Calculated properties

| Formula | Case | Method | Remark | Elastic tensor component C<sub>11</sub> [GPa] | Elastic tensor component C<sub>22</sub> [GPa] | Elastic tensor component C<sub>33</sub> [GPa] | Elastic tensor component C<sub>23</sub> [GPa] | Elastic tensor component C<sub>13</sub> [GPa] | Elastic tensor component C<sub>12</sub> [GPa] |
|---|---|---|---|---|---|---|---|---|---|
| Hf<sub>0.5</sub>Zr<sub>0.5</sub>O<sub>2</sub>:Be (Pca2₁, 3.12% cation-site substitution, 1.56% of O sites vacant for charge balance) | (111) film, -2% biaxial strain, Zr<sub>16</sub>Hf<sub>15</sub>BeO<sub>63</sub> SQS cell, single domain, axis 1 = long axis, axis 3 ∥ P (fluorite reference) | r2SCAN+rVV10 | not checked against measurements | 408 | 398 | 384 | 137 | 130 | 166 |